Calculated properties

We ran hybrid DFT (HSE06) on Tl3H2F [I4/mmm] (remark: doubtful: it relaxed to a cell whose proportions differ from the given one's by over 8%) and found that its formation energy from the elements is -0.27 eV atom⁻¹.